DFT results

compound	symmetry	case	theory	remark	result
NbCuGa$_2$	P4/mmm, no. 123	(111) slab	RPBE	-	adsorption energy of H by RPBE -0.43 eV
NpAu$_2$	P6/mmm, no. 191	(10$\bar{1}$1) slab	RPBE	-	adsorption energy of H by RPBE 0.02 eV; adsorption energy of CO by RPBE -0.54 eV; adsorption energy of H less that of CO by RPBE 0.56 eV
ThUAl$_6$	Fm$\bar{3}$m, no. 225	(111) slab	RPBE	-	adsorption energy of H by RPBE -0.37 eV
HoNi₄P₂ (holmium nickel phosphide)	P4₂/mnm	(211) facet	RPBE	-	adsorption energy of H by RPBE -0.57 eV; adsorption energy of CH3 by RPBE 0.67 eV; adsorption energy of H less that of CH3 by RPBE -1.24 eV
MgPd$_2$	Pnma, no. 62	(210) slab	RPBE	-	adsorption energy of H by RPBE -0.42 eV; adsorption energy of CO by RPBE -1.44 eV; adsorption energy of H less that of CO by RPBE 1.02 eV
LuPt$_3$B	P4mm, no. 99	(001) slab	RPBE	-	adsorption energy of H by RPBE -0.04 eV; adsorption energy of CH3 by RPBE 0.91 eV; adsorption energy of H less that of CH3 by RPBE -0.95 eV
Pd4InGaAl2	P21	(100) surface	RPBE	-	adsorption energy of H by RPBE 0.34 eV; adsorption energy of CO by RPBE -0.54 eV; adsorption energy of H less that of CO by RPBE 0.88 eV
Pd5As	C2/m	(001) surface	RPBE	-	adsorption energy of H by RPBE -0.31 eV; adsorption energy of CO by RPBE -1.39 eV; adsorption energy of H less that of CO by RPBE 1.08 eV
Cu$_2$MnAl Heusler alloy	Fm$\bar{3}$m, no. 225	(100) slab	RPBE	-	adsorption energy of H by RPBE -0.27 eV
SmRuSi	P4/nmm	(001) surface	RPBE	-	adsorption energy of H by RPBE -0.11 eV
NiGe$_2$	Cmce, no. 64	(110) slab	RPBE	-	adsorption energy of H by RPBE 0.17 eV; adsorption energy of CO by RPBE -1.03 eV; adsorption energy of H less that of CO by RPBE 1.20 eV
ZrAsP	P4/nmm, no. 129	(001) slab	RPBE	-	adsorption energy of H by RPBE -0.20 eV; adsorption energy of OH by RPBE 0.39 eV; adsorption energy of H less that of OH by RPBE -0.59 eV
La$_2$Pt$_2$InPbGe$_2$	Immm, no. 71	(001) slab	RPBE	-	adsorption energy of H by RPBE -0.06 eV; adsorption energy of CH3 by RPBE 0.84 eV; adsorption energy of H less that of CH3 by RPBE -0.90 eV
UPt$_4$Au	F$\bar{4}$3m, no. 216	(111) slab	RPBE	-	adsorption energy of H by RPBE -0.57 eV; adsorption energy of CO by RPBE -1.81 eV; adsorption energy of H less that of CO by RPBE 1.24 eV
Cu$_2$Cd Laves phase	P6$_3$/mmc, no. 194	(10$\bar{1}$0) slab	RPBE	relaxed again to a volume 9% larger than its try's	adsorption energy of H by RPBE -0.05 eV; adsorption energy of CH3 by RPBE 1.01 eV; adsorption energy of H less that of CH3 by RPBE -1.06 eV
Co$_2$Ni$_3$Ga$_4$	P$\bar{3}$1m, no. 162	(10$\bar{1}$0) slab	RPBE	-	adsorption energy of H by RPBE -0.13 eV; adsorption energy of CH3 by RPBE 1.22 eV; adsorption energy of H less that of CH3 by RPBE -1.35 eV
Cu6ZnGa	Fm-3m	(111) surface	RPBE	-	adsorption energy of H by RPBE -0.12 eV; adsorption energy of CH3 by RPBE 1.35 eV; adsorption energy of H less that of CH3 by RPBE -1.47 eV
Ir$_3$Se$_8$	R$\bar{3}$, no. 148	(02$\bar{2}$1) slab	RPBE	-	adsorption energy of H by RPBE -0.68 eV; adsorption energy of S by RPBE -0.78 eV; adsorption energy of H less that of S by RPBE 0.10 eV
ErRhGe	Pnma, no. 62	(101) slab	RPBE	-	adsorption energy of H by RPBE -0.60 eV; adsorption energy of CH3 by RPBE 0.46 eV; adsorption energy of H less that of CH3 by RPBE -1.07 eV
PtBiSb	Pca2$_1$, no. 29	(001) slab	RPBE	-	adsorption energy of H by RPBE 0.08 eV; adsorption energy of CO by RPBE -0.56 eV; adsorption energy of H less that of CO by RPBE 0.64 eV
Mg$_4$Ir$_2$Pt	I4/mmm, no. 139	(001) slab	RPBE	relaxed again to a volume 10% larger than its try's	adsorption energy of H by RPBE -0.37 eV; adsorption energy of CO by RPBE -0.79 eV; adsorption energy of H less that of CO by RPBE 0.41 eV
epsilon-NiIn	-	(0001) slab	RPBE	-	adsorption energy of H by RPBE -0.69 eV; adsorption energy of CO by RPBE -1.60 eV; adsorption energy of H less that of CO by RPBE 0.91 eV
FeSb$_2$	Pnnm, no. 58	(010) slab	RPBE	-	adsorption energy of H by RPBE 0.04 eV
ZrSb	Cmcm, no. 63	(001) slab	RPBE	-	adsorption energy of H by RPBE -0.59 eV
AcRuGe$_2$	Cmcm, no. 63	(010) slab	RPBE	-	adsorption energy of H by RPBE -0.23 eV; adsorption energy of CO by RPBE -0.42 eV; adsorption energy of H less that of CO by RPBE 0.19 eV
MgZrAs$_2$	I4$_1$/amd, no. 141	(100) slab	RPBE	-	adsorption energy of H by RPBE 0.55 eV; adsorption energy of CO by RPBE -0.56 eV; adsorption energy of H less that of CO by RPBE 1.11 eV
Mg$_4$Cu$_3$As$_4$	P$\bar{4}$2m, no. 111	(001) slab	RPBE	-	adsorption energy of H by RPBE 0.39 eV
Mg2Rh2Al	I4/mmm	(001) surface	RPBE	-	adsorption energy of H by RPBE 0.09 eV; adsorption energy of CH3 by RPBE 1.07 eV; adsorption energy of H less that of CH3 by RPBE -0.98 eV
Ru$_2$GaGe	P4/mmm, no. 123	(100) slab	RPBE	-	adsorption energy of H by RPBE -0.26 eV; adsorption energy of CH3 by RPBE 0.92 eV; adsorption energy of H less that of CH3 by RPBE -1.18 eV
ReFeP	Pnma	(210) surface	RPBE	-	adsorption energy of H by RPBE -0.61 eV; adsorption energy of OH by RPBE -0.55 eV; adsorption energy of H less that of OH by RPBE -0.06 eV
ZrPt$_5$P	P4/mmm, no. 123	(001) slab	RPBE	-	adsorption energy of H by RPBE -0.13 eV
TiCo2Ni	P4/mmm	(111) surface	RPBE	-	adsorption energy of H by RPBE -0.68 eV; adsorption energy of N by RPBE -0.84 eV; adsorption energy of H less that of N by RPBE 0.15 eV